Simulation summary

* ferroelectric orthorhombic HfO2, fluorine-for-oxygen substitution paired with a zirconium-for-hafnium substitution, charge 0, spin 1/2, on the O site with 3 Hf at a mean 2.10 Å, about C1 symmetry, nucleus: Hf with 7 O at 2.05 to 2.20 Å, 3.35 Å from the atom with the most spin: HSE06 (remark: hardly checked against measurements for such a metal; the electron may be partly the host's own; the isotropic part lacks core polarization) smallest-magnitude principal value of the ¹⁷⁷Hf hyperfine tensor -3.81 MHz, ¹⁷⁷Hf principal hyperfine coupling constant (middle by magnitude) -5.85 MHz, hafnium-177 hyperfine interaction tensor eigenvalue farthest from zero -7.14 MHz